Formula; System; Functional; e²qQ/h for ¹¹B [MHz]; Integrated spin magnetization in the atom's Voronoi volume [electrons]
c-BN; defect pair of N-site C and N-site O, charge +1, spin 1/2, about C1 symmetry, nucleus: B with 1 C at 1.53 Å, 2 N at 1.53 to 1.54 Å and 1 O at 1.67 Å, 1.53 Å from the atom with the most spin; r2SCAN on HSE06 geometries; 3.06; -0.001